Calculated properties

amorphous phase of In-Ga-Zn-O with 1:2:1 cation stoichiometry, 18 Zn atoms, quenched, defect-free, sample ID 5 / LAK on r2SCAN geometries (remark: such values missed their lab check; a learned potential made the glass) / average absolute nuclear quadrupole coupling constant C_Q of ⁶⁷Zn across all sites: 18.2 MHz / mean abs(C_Q) of ⁶⁷Zn (13 sites, Zn–O CN = 4): 19.2 MHz / mean abs(C_Q) of ⁶⁷Zn (5 sites, Zn–O CN = 5): 15.8 MHz
a (001) superlattice of rock-salt MgO and ZnO, 3 and 1 cation planes in turn, stress-free, space group P4/mmm, pseudocubic axes a ≤ b / DFT-LDA (remark: the same calculation in r2SCAN+rVV10 missed its lab check) / frequency of the soft mode polarized along a: 350 cm^-1 / soft phonon frequency for polarization along b: 350 cm^-1 / soft-mode frequency along the c axis: 238 cm^-1 / fractional soft-mode contribution to ε_ion along a: 0.60 / ratio of the soft-mode dielectric strength to the ionic permittivity along b: 0.60 / soft-mode share of the c-axis lattice permittivity: 0.21
aluminium nitride (AlN), Na_Al, charge +1, spin 3/2, about C3v symmetry, nucleus: Al with 4 N at 1.86 to 1.90 Å, 3.22 Å from the atom with the most spin, mean of 3 alike / r2SCAN on HSE06 geometries (remark: the isotropic part lacks core polarization) / isotropic hyperfine parameter a for ²⁷Al: -4.35 MHz / ²⁷Al anisotropic hyperfine constant b (A∥ = a + 2b): 0.22 MHz
sapphire (aluminum(III) oxide), Ni_i, total magnetization (μB): 1 for q = -1, 0 for q = -2 / r2SCAN meta-GGA (remark: one charge is never the lowest (negative U); one vibration describes it poorly; such barriers missed their lab check, and real ones can be far lower) / height of the crossing point above the initial-state minimum in the configuration coordinate diagram, electron capture at q = -1: 0.18 eV
decomposition of N2H4* to NH2NH* + H* over Ru(10-15) in the presence of coadsorbed cyclopentadienyl (Cp) at 1.8 nm⁻², periodic surface cell of 1.69 square nanometres / r2SCAN+rVV10//rev-vdW-DF2 (remark: the same calculation in rev-vdW-DF2 missed its lab check on clean surfaces' barriers) / forward activation barrier from the adsorbed reactant: 0.71 eV / reverse barrier referenced to the products adsorbed separately: 1.37 eV
reaction Al(C2H5)3* → Al(C2H5)2* + C2H5* on Al-terminated θ-CuAl2(001) precovered with 1.1 hfac per nm², 1.83 nm² cell, hfac: hexafluoroacetylacetonate / r2SCAN+rVV10//rev-vdW-DF2 (remark: the same calculation in rev-vdW-DF2 missed its lab check on clean surfaces' barriers; the surface itself rearranges; the clean surface's cell may differ in width) / transition-state energy relative to that on the clean surface, both referenced to the gas phase: 0.16 eV
baddeleyite-type hafnium(IV) oxide, nearest-neighbor Ti_Hf–C_O pair, charge -1, spin 1/2, on the O site with 4 Hf at a mean 2.20 Å, about C1 symmetry, nucleus: O with 3 Hf at 2.09 to 2.22 Å and 1 Ti at 2.36 Å, 2.64 Å from the atom with the most spin / HSE06 hybrid DFT (remark: this charge is never the stable one) / isotropic hyperfine parameter a for ¹⁷O: -14.9 MHz / anisotropic ¹⁷O hyperfine coupling constant b (A∥ = a + 2b): -3.93 MHz / oxygen-17 quadrupole coupling constant (QCC): -1.08 MHz / asymmetry parameter of the electric-field-gradient (EFG) tensor: 0.47 / spin-up minus spin-down electron count in the atom's Voronoi cell: 0.025 electrons / integrated s spin density inside the atomic PAW sphere: 0.002 electrons
gaseous OMCTS, name: octamethylcyclotetrasiloxane / binary-encounter-Bethe (BEB) theory on G0W0 levels//ωB97X-D3(BJ) (remark: not checked against measurements) / total ionization cross section at an incident electron energy of 12 eV: 0.698 Å² / total ionization cross section at an incident electron energy of 15 eV: 4.48 Å² / total ionization cross section at an incident electron energy of 20 eV: 14.6 Å² / total ionization cross section at an incident electron energy of 30 eV: 29.1 Å² / total ionization cross section at an incident electron energy of 50 eV: 40.9 Å² / total ionization cross section at an incident electron energy of 70 eV: 43.5 Å²
a free-standing (100) film of 6 cation layers cut from polar orthorhombic (Pca21) Hf0.5Zr0.5O2, polar axis c, Hf and Zr in alternate planes, with 1 HCl taken up on each face per 26 Å² cell / HSE06 on r2SCAN+rVV10 geometries (remark: not checked against measurements; the bare film is only metastable) / E_ads per HCl on the clean slab (negative if exothermic): -1.359 eV
hydrogen interstitial defect in a-Sn-Zn-O, Sn/Zn = 1/2, charge -1 (hydroxyl), O–Sn bond lengths 2.08 and 2.13 Å, H to next O 1.59 Å / r2SCAN meta-GGA (remark: a learned potential made the glass; this method's wavenumbers just missed their lab check) / harmonic O–H stretch wavenumber: 2868 cm^-1 / R_O-H: 1.008 angstrom / net charge on H by Bader partitioning: 0.63 e
zinc-blende ZnS (F-43m), Bi on Zn's site, with the pure elements as reservoirs / r2SCAN with HSE06 band edges (remark: not checked against measurements) / formation energy with the Fermi level at midgap: 2.92 eV / lowest-formation-energy charge state at midgap: 1 e
bare Ni(111) surface, ordered monolayer of the phosphonic acid C11H25O4P (R-PO(OH)2 → RPO3H* + ½ H2, R = 11-hydroxyundecyl), 1-molecule cell, 3.85 molecules/nm² / rev-vdW-DF2 / number of gauche defects in the tails: 0 per cell / average number of bonds anchoring the adsorbate to the surface: 3 per molecule / mean bond length between adsorbate O and surface Ni: 2.10 angstrom
rutile GeO2 (P42/mnm) with Mo on 2.08% of the Ge sites (7.5×10²⁰ cm⁻³), periodic array of neutral dopants, at the undoped r2SCAN lattice / r2SCAN meta-GGA (remark: not checked against measurements) / average relative change in lattice parameter for an unconstrained cell: 0.170 % / lattice strain Δc/c₀ at zero stress: 0.258 % / relative linear expansion perpendicular to c expected on cell optimization: 0.126 % / fractional lattice constant change divided by dopant number density: 2.28 Å^3 / calculated lattice-strain contribution to the doping-induced band gap change: -0.077 eV
amorphous InGaZnO4 (cooled at 3 K/ps), O atom (of a hydroxyl; neighbours Ga at 1.89 Å (which has 4 O), Zn at 2.03 Å (4 O), Zn at 2.13 Å (5 O); H at 1.018 Å; 1.02 Å from the defect) at interstitial H (charge +1; as a hydroxyl; nearest metals Ga at 2.2 Å, Zn at 2.4 Å, Zn at 2.4 Å, Zn at 2.5 Å and In at 2.7 Å) / LAK with a full core hole on r2SCAN geometries (remark: such values missed their lab check; a learned potential made the glass) / O K-edge onset energy relative to that of the same atom in the defect-free cell: 1.86 eV / E_centroid(with defect) − E_centroid(without defect) for the same atom's O K-edge absorption: 1.02 eV
4H-carborundum (No. 186), nearest-neighbor Sc_Si–P_Si pair, 4H phase, q = 0, Si lattice site with 4 Si–C distances of 1.88–1.89 Å / r2SCAN meta-GGA / QTAIM charge of a single Si atom 3.5 Å away from the defect centre: 2.74 e / QTAIM charge of a single C atom 3.5 Å away from the defect centre: -2.65 e / QTAIM charge of a single Si atom 4.0 Å away from the defect centre: 2.72 e / average partial charge from Bader analysis of 2 silicon atoms 4.1 Å away from the defect center: 2.74 e / QTAIM charge of a single Si atom 4.6 Å away from the defect centre: 2.75 e / QTAIM charge of a single Si atom 4.7 Å away from the defect centre: 2.75 e
gallium(III) antimonide (GaSb), nearest-neighbor H_i–V_Sb pair, net charge 0 e / r2SCAN meta-GGA / QTAIM charge of a single Ga atom 2.1 Å away from the defect centre: 0.48 e / average partial charge from Bader analysis of 2 gallium atoms 2.4 Å away from the defect center: 0.28 e / QTAIM charge of a single Ga atom 3.3 Å away from the defect centre: 0.31 e / average partial charge from Bader analysis of 3 antimony atoms 3.9 Å away from the defect center: -0.32 e / average partial charge from Bader analysis of 2 antimony atoms 4.0 Å away from the defect center: -0.29 e / average partial charge from Bader analysis of 4 antimony atoms 4.4 Å away from the defect center: -0.32 e
monoclinic ZrO2 (P21/c), Si on Zr's site next to Si on Zr's site, charge +1, spin 1/2, about C1 symmetry / PBEsol on HSE06 geometries / spin population summed over all O atoms: 1.01 electrons / spin population summed over all Si atoms: 0.00 electrons / spin population summed over all Zr atoms: -0.01 electrons
Ga2O3 in the amorphous state, Ga atom (neighbours O at 1.82, 1.84, 1.85 and 1.91 Å; nearest metal Ga at 2.89 Å; 3.97 Å from the defect) at an O vacancy holding one H (charge 0; as H on metal; the missing O was bonded to 3 Ga; nearest metals Ga at 1.8 Å, Ga at 2.3 Å, Ga at 2.8 Å, Ga at 3.1 Å and Ga at 3.6 Å) / LAK on r2SCAN geometries (remark: not checked against measurements; a learned potential made the glass; the isotropic part lacks core polarization; this form is never the stable one in HSE06) / Fermi contact term of the ⁶⁹Ga nucleus: 235 MHz / ⁶⁹Ga principal HFCC (smallest in magnitude): 227 MHz / intermediate-magnitude principal value of the ⁶⁹Ga hyperfine tensor: 227 MHz / largest-magnitude ⁶⁹Ga A-tensor principal component: 251 MHz
diffusion of the pair of substitutional W and a vacancy on Al sites along the Σ3 (112)[1-10] symmetric tilt grain boundary in L12 Al3Sc / RPBE (remark: not checked against measurements) / ΔEm ([1-10]): 2.17 eV / ΔEm ([11-1]): 2.46 eV / lowest-direction migration energy relative to bulk: -0.01 eV / migration barrier in the easiest direction minus the bulk's, plus the segregation energy: -0.99 eV
N2 adsorbed on (110)-oriented Mo precovered with ethylbenzene at 1.7 × 10¹⁴ molecules/cm², 1.75 nm² cell, PhEt: ethylbenzene / RPBE//rev-vdW-DF2 (remark: the same calculation in rev-vdW-DF2 missed its lab check on clean surfaces; the search may have missed a lower arrangement of the layer) / adsorption energy, with more negative values meaning stronger binding: -0.67 eV
S substituted for Si at the coincidence heterointerface between (110)-oriented tetragonal MoSi2 and (110)-oriented bcc Ta, 1 solute per 1.06 nm², 3:7 surface unit cell match, twist angle 24.7°, Ta strain 1.4% and -3.1% / r2SCAN meta-GGA (remark: not checked against measurements; an idealized interface, with no sites tried inside the Ta) / minimum segregation energy over all sites, relative to a substitutional site in bulk MoSi2 (negative if bound): -1.07 eV
Ca/Hf co-doped rocksalt Al0.67Sc0.33N with 8.33% Ca and 8.33% Hf on the cation sites, fully relaxed Al24Sc16Hf4Ca4N48 supercell, one special quasi-random structure / HSE06 on r2SCAN+rVV10 geometries (remark: not checked against measurements) / valence-band-edge shift from the wurtzite phase, referenced to the anions: 0.84 eV / LUMO level relative to the wurtzite phase's LUMO, aligned at the anions: -0.95 eV
bare RuAl(110), ordered monolayer of the carboxylic acid C7HF5O2 (R-COOH → RCOO* + ½ H2, R = pentafluorophenyl), 3.99 molecules per nm², 2 per cell / BEEF-vdW on rev-vdW-DF2 geometries (remark: this kind of calculation missed its lab check; r2SCAN+rVV10's magnetism here may be an artefact; such changes were mostly too negative) / Φ_coated − Φ_uncoated: 0.30 eV
hexagonal lanthanum sesquioxide, nearest-neighbor N_O–N_O pair, charge -1, spin 1/2, on the O site with 6 La at a mean 2.73 Å and the O site with 4 La at a mean 2.39 Å, about Cs symmetry, nucleus: La with 6 O at 2.35 to 2.74 Å and 1 N at 2.74 Å, 2.74 Å from the atom with the most spin, mean of 2 alike / PBEsol on HSE06 geometries (remark: this charge is never the stable one; the isotropic part lacks core polarization) / ¹³⁹La Fermi contact hyperfine coupling: 10.9 MHz / ¹³⁹La dipolar hyperfine term A_dip (A∥ = A_iso + 2A_dip): 13.3 MHz
gas-phase dissociation V(NtBu)F3⁺ → VF3⁺ + NtBu / ωB97M-V//ωB97X-D3(BJ) (remark: not checked against measurements; the double hybrid and the other functionals disagree; spin-contaminated; the ion is at best metastable) / energy of dissociation at 0 K: 3.61 eV
polar orthorhombic (Pca21) HfO2 with Lu on 6.25% of the cation sites and compensating vacancies on 1.56% of the O sites, (001) film at +2% biaxial strain, one quasi-random Hf30Lu2O63 cell, single domain, axis 1 the long one and 3 along the polarization as counted from fluorite / DFT (PBEsol) (remark: not checked against measurements) / piezoelectric strain coefficient d33,f of a clamped thin film, normal to the film plane: -5.32 pm/V
copper (Cu) (No. 225), cleavage along a (100) plane doped with Ag at Cu sites, 1 Ag per 4 primitive in-plane unit cells (planar density 3.92 × 10¹⁴ cm⁻²), electrically neutral cell, fracture plane between layers initially 1.79 Å apart / RPBE on rescaled r2SCAN geometries (remark: the same calculation in r2SCAN missed its lab check) / change in relaxed cleavage energy per silver atom (energy of segregation from the crystal to the cleaved surface, negative means embrittlement): -0.57 eV / relative change in relaxed work of separation with respect to the pure crystal: -13.6 %
In-Ga-O in the amorphous phase (In:Ga at. ratio 2:1), O atom (bonded to 2 In and 1 Ga; 3.19 Å from the defect) at an O vacancy (charge 0; the missing O was bonded to 1 In and 2 Ga; nearest metals In at 1.8 Å, Ga at 1.8 Å, Ga at 2.7 Å, Ga at 3.0 Å and In at 3.6 Å) / r2SCAN meta-GGA (remark: such values missed their lab check; a learned potential made the glass; the structure isn't a minimum in HSE06; it may ionize in a larger cell; the sign means little, as η is near 1) / NQCC C_Q for ¹⁷O: 4.81 MHz / EFG tensor asymmetry: 0.90
amorphous Si40O40N18C10H14 cell representing SiOCN with 11 at.% H, reaction Si-C + HBr → Si-Br + H-C of one molecule with one Si-C bond, one typical site, d(Si–C) = 1.86 Å, ∠Si–C–X = 109°, 110° and 112° to this bond, attacked Si coordination 2 O + 1 N + 1 C, leaving C coordination 2 H + 2 Si / transition-state theory on r2SCAN+rVV10 (remark: not checked against measurements; the glass is a bond-switching model; the highest of 2 saddles; a higher saddle may lie on the way; no tunnelling or back reaction) / log10 prefactor (s⁻¹, incl. ZPE term, 25 °C): 12.7 / log10 of the rate constant in s⁻¹ from the pre-reaction complex at 400 °C: -3.0 / log10 of the rate in s⁻¹, normalized per bond, at the equilibrium gas loading for 1 bar and 400 °C: -5.5 / log10 prefactor (s⁻¹, incl. ZPE term, 400 °C): 12.3 / log10 of the rate constant in s⁻¹ from the pre-reaction complex at 900 °C: 3.4 / log10 of the rate in s⁻¹, normalized per bond, at the equilibrium gas loading for 1 bar and 900 °C: -0.7
a 6-atom Sb cluster on bare GaAs(110), lowest form found, unreacted with the surface / r2SCAN+rVV10 (remark: this method missed its lab check) / island binding energy per atom with respect to well-separated adatoms (> 0 if bound): 0.96 eV / E_detach (one atom to an isolated adatom): 1.54 eV / Eb = (E_slab + n E_atom − E_cluster/slab)/n: 2.87 eV / dissociation energy into adsorbed 4-atom and 2-atom clusters: 1.29 eV / dissociation energy into adsorbed 3-atom and 3-atom clusters: 2.01 eV
N vacancy near the interface of Si3N4 deposited on the polar faces of GaN, interface 1, GaN (0001) (Ga face)/amorphous Si3N4, d = 5.1 Å into the Si3N4 / TASK (remark: one site in one model; shallow levels aren't counted; includes a wider rearrangement of the stack; its rebonding leaves an atom further out short of a bond) / lowest-energy charge state with the Fermi level at the GaN valence band edge: 3 e
aqueous-phase oxidation by peroxyacetic acid of the Si-Si bond in silicon modeled as a Si(OH)3-SiH2OH cluster, multistep oxidation in 1 M etchant with 3 extra explicit solvent waters / ωB97M-V/SMD//B3LYP-D4 (remark: this method missed its lab check; a lower path may exist) / effective activation Gibbs energy at 25 °C (maximum rise above the lowest preceding minimum, reactants included): 84.9 kJ/mol / log10 of the pseudo-first-order Eyring rate constant per bond in s⁻¹ at 25 °C and 1 mol/L etchant: -2.1 / Eyring log(k2/M⁻¹ s⁻¹) per bond at 25 °C and infinite dilution: -2.1